Calculated properties

crystal	space group	case	functional	d(Ru–Al) of the most stretched bond at shear strain γ = 17.5% [Å]	d(Ru–Al) of the most stretched bond at shear strain γ = 21% [Å]	d(Ru–Al) of the most stretched bond at shear strain γ = 22.9% [Å]	d(Ru–Al) of the most stretched bond at shear strain γ = 24.5% [Å]	d(Ru–Al) of the most stretched bond at shear strain γ = 26.2% [Å]	d(Ru–Al) of the most stretched bond at shear strain γ = 28% [Å]
Ru$_{2}$Al$_{3}$	I4/mmm, tetragonal	Os2Al3-type structure, in shear on (001) along [010], other stresses relaxed	r2SCAN meta-GGA	2.949	3.043	3.100	3.147	3.207	3.278